At the r2SCAN+rVV10 level, a free-standing (001) slab of polar orthorhombic (Pca21) HfO2 with 6 cation layers (polar along c, 1 O removed from each face per 26 Å² cell and 2 F added per O removed, polarity labels refer to the as-cut slab) (remark: not checked against measurements; the film left that phase as it relaxed, and what it became depends on the search) shows a mean Bader charge of the cations in cation layer 1 from the face the polarization points toward of 2.66 e, a mean Bader charge of the cations in cation layer 2 from the face the polarization points toward of 2.65 e, a mean Bader charge of the cations in cation layer 3 from the face the polarization points toward of 2.65 e, a mean Bader charge of the cations in cation layer 4 from the face the polarization points toward of 2.65 e, a mean Bader charge of the cations in cation layer 5 from the face the polarization points toward of 2.65 e and a mean Bader charge of the cations in cation layer 6 from the face the polarization points toward of 2.66 e. According to r2SCAN+rVV10, an unsupported (010) nanosheet comprising 6 cationic layers of antipolar Pbca-Hf0.5Zr0.5O2 (indexed on a 10.0 × 5.2 × 5.1 Å cell, Hf and Zr in alternate planes, in-plane lattice relaxed, with areas as cut, bare) (remark: not checked against measurements) has a mean QTAIM charge of the cations in cation plane 1 from the surface with the higher vacuum level of 2.58 e, a mean QTAIM charge of the cations in cation plane 2 from the surface with the higher vacuum level of 2.67 e, a mean QTAIM charge of the cations in cation plane 3 from the surface with the higher vacuum level of 2.67 e, a mean QTAIM charge of the cations in cation plane 4 from the surface with the higher vacuum level of 2.67 e, a mean QTAIM charge of the cations in cation plane 5 from the surface with the higher vacuum level of 2.67 e and a mean QTAIM charge of the cations in cation plane 6 from the surface with the higher vacuum level of 2.58 e. According to r2SCAN+rVV10, a free-standing (010) film of 6 cation layers cut from polar orthorhombic (Pca21) ZrO2 (polar axis c, with 1 × (O replaced by 2 F) on each face per 27 Å² cell) (remark: not checked against measurements) has an average Bader charge on the cations of cation plane 1, counting inwards from the surface (mean of the two sides) of 2.68 e, an average Bader charge on the cations of cation plane 2, counting inwards from the surface (mean of the two sides) of 2.67 e and an average Bader charge on the cations of cation plane 3, counting inwards from the surface (mean of the two sides) of 2.68 e.